DFT results

When HfTiSi (P4/nmm) is calculated with mBEEF, the average volume per atom is 17.3 Å³ per atom.